With HISS, we obtain for interstitial H near the interface of amorphous La2O3 on amorphous SiO2 (2.8 Å into the amorphous La2O3 from interface 1, bonded to 1 La + 1 O at charge +1, bonded to 4 La at charge -1, Fermi level at the VBM of amorphous La2O3, against H2 molecules) (remark: one site in one model; not checked against measurements) a ΔEf, charge state +1 of -3.72 eV.

With r²SCAN+rVV10//rev-vdW-DF2, we obtain for SiH3SiH2* on CsCl-structured RuSi(110), Ru/Si-terminated, precovered with 12.3 O nm⁻² (simulation cell of 0.97 nm² in the surface plane) (remark: the same calculation in rev-vdW-DF2 missed its lab check on clean surfaces; the surface itself rearranges; the layer rearranges into a lower form than its reference; the search may have missed a lower arrangement of the layer; may include a further rebuilding of the surface) a formation energy (reference species: SiH4(g), H2(g)) of -0.36 eV.

With RPBE//rev-vdW-DF2, we obtain for CH3O adsorbate on Ru(10-15) predosed with 0.6 p-cymene per square nanometre (1.69 nm² cell, cymene: p-cymene) (remark: the same calculation in rev-vdW-DF2 missed its lab check on clean surfaces; the search may have missed a lower arrangement of the layer) an E_form (ref. CH4(g), H2O(g), H2(g)) of 0.71 eV.

With optB88-vdW//rev-vdW-DF2, we obtain for CH3C(CH2)NH/HfN(100) with mixed Hf/N termination (remark: the same calculation in rev-vdW-DF2 missed its lab check) an E_form (ref. CH4(g), NH3(g), H2(g)) of 1.07 eV.

With DFT-HSE06, we obtain for an O vacancy defect near the interface of an amorphous SiO2 film with a β-Ga2O3(-201) substrate (1.7 Å into the β-Ga2O3 from interface 2, at a site bonded to 3 Ga, Fermi level at the VBM of β-Ga2O3, against O2 molecules) (remark: one site in one model; a nearby site is lower; a lower state of another sort isn't counted; not converged with the cell's size; not checked against measurements) a ΔEf, charge state +2 of -2.07 eV.

Calculations on interstitial oxygen in amorphous indium zinc oxide (In:Zn = 1:3) (mean over 5 sites with 2 In + 2 Zn around the defect's anion, Fermi level at the conduction band minimum, against ½O2) with DFT-HSE06 (remark: a learned potential made the glass; not checked against measurements, and a related check on crystals missed) yield a ΔEf (charge -2) of -0.31 eV.

Calculations on interstitial H in a non-crystalline Al-Sn-Zn mixed oxide (Al:Sn:Zn = 1:2:4 by moles of metal) (averaged over sites, Fermi level at EC, chemical potential from ½H2) with DFT-r2SCAN (remark: a learned potential made the glass; not checked against measurements) yield a ΔEf (charge +1) of -0.66 eV and an E_f (q = -1, hydride only at q = -1) of 0.91 eV.

Calculations on Ti_Al near the a-Al2O3/a-InGaZnO4 interface (0.5 Å into the amorphous Al2O3 from interface 2, at a site bonded to 4 O, Fermi level at the VBM of amorphous InGaZnO4, against hcp Ti and fcc Al) with DFT-r2SCAN (remark: one site in one model; not checked against measurements) yield a ΔEf, charge state +1 of -1.90 eV.

With r²SCAN+rVV10//rev-vdW-DF2, we obtain for cyclo-CH(O)CH2CH2CHCHCH2CH2CH adsorbed on Ir(100) (remark: the same calculation in rev-vdW-DF2 missed its lab check; some starts fell apart, so it may be short-lived) an E_form (ref. H2O(g), CH4(g), H2(g)) of 6.61 eV.

Calculations on CH3CH2CH on Al-terminated Ni2Al3(10-11) with RPBE//rev-vdW-DF2 (remark: the same calculation in rev-vdW-DF2 missed its lab check) yield a formation energy (reference species: CH4(g), H2(g)) of 2.19 eV.

Calculations on SiH3 adsorbed on I-precovered (5.2 nm⁻²) Si-terminated NbSi2(10-12) (simulation cell of 1.53 nm² in the surface plane) with rev-vdW-DF2 (remark: this method missed its lab check on clean surfaces; the layer rearranges into a higher form than its reference, and a lower one may exist; an adsorbed state may be short-lived) yield a formation energy (reference species: SiH4(g), H2(g)) of -0.67 eV and an adsorption energy relative to that on the clean surface (positive = destabilized) of 0.24 eV.

With r²SCAN+rVV10//rev-vdW-DF2, we obtain for NH2 adsorbed on Rh(111) precovered with 1.3 hfac per nm² (1.57 nm² cell, hfac: hexafluoroacetylacetonate) (remark: the same calculation in rev-vdW-DF2 missed its lab check on clean surfaces; the slab's lower magnetic state isn't used) a formation energy (reference species: NH3(g), H2(g)) of -0.80 eV.

With DFT-HSE06, we obtain for interstitial O near the SiO2/Si0.5Ge0.5(001) interface, with the Si0.5Ge0.5 strained to Si (0.9 Å into the Si0.5Ge0.5 from interface 2, bonded to 1 Ge + 1 Si at charge 0, bonded to 2 Si at charge -2, Fermi level at the VBM of Si0.5Ge0.5, against O2 molecules) (remark: one site in one model; not checked against measurements) a ΔEf, charge state 0 of -3.15 eV.

Calculations on an interstitial O atom near the interface of a SiO2 layer on Si(110) (4.8 Å deep into amorphous SiO2 (interface 1), Q = 0 bonded to 2 Si, Q = -2 bonded to 2 Si, Fermi level at the Si valence band maximum, with respect to O2 molecules) with DFT-r2SCAN (remark: one site in one model; the defect moves or rebonds away from this site; its depth differs with its charge; not checked against measurements) yield a ΔEf, charge state -1 of 1.55 eV.

With HISS, we obtain for an O vacancy near the interface of orthorhombic HfO2(100) on amorphous Al2O3 (0.1 Å into the amorphous Al2O3 from interface 2, at a site bonded to 2 Al + 2 Hf, Fermi level at the VBM of orthorhombic HfO2, against O2 molecules) (remark: one site in one model; a lower structure may be missing; not checked against measurements) a ΔEf, charge state +2 of -3.66 eV.

Calculations on an interstitial H atom near the interface of a Si3N4 layer on Si(111) (0.6 Å into amorphous Si3N4 from interface 1, bonded to 1 N at charge +1 and to 1 Si at charge -1, EF at the Si VBM, H2 molecule reference) with DFT-r2SCAN (remark: one site in one model; its rebonding leaves an atom further out short of a bond; not checked against measurements) yield a ΔEf, charge state 0 of 1.06 eV.